* reaction cyclo[C(CH2CH3)CH2CH2CHCH]* → EtCpH* + H* on Ru(10-11), EtCpH: 1-ethylcyclopentadiene: harmonic transition-state theory on rev-vdW-DF2 (remark: this method missed its lab check on barriers) decadic logarithm of the forward rate coefficient in s⁻¹ at 200 °C 12.7, decadic logarithm of the forward rate coefficient in s⁻¹ at 300 °C 12.8, decadic logarithm of the forward rate coefficient in s⁻¹ at 400 °C 12.9, log10 of the reverse reaction rate per site in s⁻¹ at unit coverages and 300 °C 6.7